Calculated properties

trigonal GeSiC₂ (P3m1), lattice parameters set to SnSiC₂ values by HSE06@PBE => theoretical bandgap energy 2.49 eV
cubic GaSb (Pm-3m) by LDA => volume 21.6 Å³/atom
GaSn (Imm2) by PBE => volume 23.9 Å³/atom
BaSrIrO4 (I4mm), -3% biaxial strain in the (001) plane by PBE => D(E) averaged from about 0.2 eV below to about 0.2 eV above EF 0.492 states/eV per atom
cubic KCdF₃ by PBEsol => volumetric mass density 4.120 g cm⁻³, mean nearest-neighbour distance 2.372 Å, unit-cell edge length a 4.380 Å, mean Cd-site bond distance (CN = 6) 2.190 Å
BVC2 (R3m) by PBE => wavenumber of the lowest-lying optical phonon at the Brillouin zone centre (negative if imaginary) 203.0 1/cm
Bi₂SSeTe, nanosheet, in-plane strain: +1.5%, biaxial by PBEsol (remark: doubtful) => CBM depth below vacuum 4.85 eV
CsCl-type CsAu, +1.2% uniaxial strain parallel to [001] by PBE+D4 => E(ε) − E(0) 0.321 meV/atom, uniaxial normal stress (compression negative) 0.207 GPa
orthorhombic Sr₂BiTaO₆ (Pmm2) by rev-vdW-DF2 => volumetric mass density 6.521 g cm⁻³, mean nearest-neighbour distance 2.103 Å, unit-cell edge length a 3.985 Å, cell parameter along the b axis 7.762 Å, c-axis length 5.444 Å, mean Sr-site bond distance (CN = 6) 2.697 Å
triclinic Sc₈InGaAl₂N₁₂ (P-1), (001) in-plane biaxial strain of -1.5% by PBE => E(ε) − E(0) 7.680 meV/atom, mean biaxial stress (tension positive) -7.656 GPa
CaZn2 (P6/mmm), +2% biaxial strain in the (0001) plane, other dimensions held by r²SCAN (remark: doubtful) => E(ε) − E(0) 6.123 meV/atom
tetragonal TiW₄Ru₅ (P4/mmm), lattice parameters set to TiNb₄Ru₅ values by r²SCAN (remark: doubtful) => D(E) averaged from about 0.2 eV below to about 0.2 eV above EF 1.194 states/eV per atom
orthorhombic NaLuTi₂O₆ (Amm2), P = 7.5 GPa by PBE => volume 11.2 Å³/atom
rhombohedral GeSnSSe (R3m), P = 2 GPa by PBEsol => relative volume change -3.629 %
Ga₂SeS, nanosheet, in-plane strain: +4.5%, biaxial by HSE06@PBE (remark: doubtful) => ionization energy 6.21 eV
rhombohedral Li₂TaNbO₆ (R-3), (0001) in-plane biaxial strain of -2% by PBE0@PBE (remark: doubtful: the step to a band edge, which was taken from another method's bands, may not hold here) => theoretical bandgap energy 5.52 eV
orthorhombic GeF₂ (P2₁2₁2₁) by rev-vdW-DF2 => heat of formation -2.18 eV atom⁻¹ [observed: formation enthalpy = -157.35 kcal/mol (298 K)]
rhombohedral CoPt₂Fe (R-3m) by PET-OMat-S (machine-learned potential) => volume 13.8 Å³/atom
tetragonal Pb₂HgSn₂Te₅ (P4mm), P = 1 GPa by LDA => volume 29.3 Å³/atom
orthorhombic RuSe₂ (Pnnm), lattice parameters set to FeSe₂ values by PBEsol => theoretical lowest direct band-gap energy E_dir 1.168 eV
orthorhombic Ba₂Hf₂SiCl₅ (Immm) by r²SCAN (remark: doubtful: it includes the strain energy of another functional's geometry) => heat of formation -1.77 eV atom⁻¹
cubic Lu₃Co₆Si₂ (Im-3m) by PBE => unit-cell edge length a 8.616 Å
monoclinic Li₂Pt₇Pd₇ (C2), (001) in-plane biaxial strain of +1% by PET-OMat-S (machine-learned potential) => E(ε) − E(0) 2.643 meV/atom, mean biaxial stress (tension positive) 2.762 GPa
In6TeS5, sheet, +1.5% uniaxial strain along a shortest lattice vector, other dimensions held by r2SCAN+rVV10 (remark: doubtful) => ionization energy 6.52 eV